Calculated properties

Crystal, Case, Functional, Remark, log10 of the rate of passage through the TS in s⁻¹ per free site from the gas-phase reactant at 1 Torr and 25 °C, log10 of the rate of passage through the TS in s⁻¹ per free site from the gas-phase reactant at 1 Torr and 250 °C, log10 of the rate of passage through the TS in s⁻¹ per free site from the gas-phase reactant at 1 Torr and 600 °C, "log10 k (k in s⁻¹, reaction from the adsorbed state, 25 °C)", "log10 k (k in s⁻¹, reaction from the adsorbed state, 250 °C)", "log10 k (k in s⁻¹, reaction from the adsorbed state, 600 °C)"
NH2-terminated α-cristobalite SiO2(101) at 4.9 NH2 nm⁻², "etch step (*O)2Si(OH)2 + H2O(g) → (*O)Si(OH)3 + *OH (H2O breaking the Si-O back bond; once the site has reacted with 1 H2O), 1.63 nm² cell", transition-state theory on HSE06-D3(BJ)//r²SCAN+rVV10 with a CCSD(T) cluster correction, "r2SCAN+rVV10 missed its lab check on barriers; the surface is metastable, as it has a lower form", -18.9, -10.2, -5.5, -14.9, -3.4, 2.8